Calculations on the reaction Ir(CH2CHCHCH2)(Cp)* → Ir(cyclo[CCHCHCHCH])(CH2CHCHCH2)* + H* on Ir(111) precovered with 5.6 CO per nm² (surface cell area 1.61 nm²) with rev-vdW-DF2 (remark: the barrier may be too low, as DFT didn't follow the whole path) yield a r(C···H) of the scissile bond in the transition structure of 1.37 angstrom, an absolute value of the transition-state imaginary frequency, frozen slab of 263 cm^-1, a Q_ads^TS (Bader, net) of 0.42 e and a ZPE difference between transition state and initial state of -0.14 eV.